First-principles data

compound & case & method & mean bond length from Au to the ligand's carboxyl O [Å] & mean bond length from Au to hydroxide [Å] & mean bond length from Au to water [Å] & number of hydrogen bonds donated to the outer waters & number of hydrogen bonds accepted from the outer waters \\
\hline
[Au(C₃H₃O₄)(OH)(H₂O)₂]⁺(aq) & square planar, singlet, ligand bound by 1 carboxyl O, protonated at carboxyl O; ligand, in any protonation state: malonate & B3LYP-D4/C-PCM with 12 explicit outer waters & 1.992 & 1.960 & 2.039 & 5 & 3 \\